[r2SCAN+D3(BJ)] BiGaSe2Te [No. 156]: mean density of states in a window of roughly ±0.2 eV centred on EF = 0.052 states/eV per atom
[rev-vdW-DF2] MoSnPtTe6 [No. 156]: mean density of states in a window of roughly ±0.2 eV centred on EF = 0.750 states/eV per atom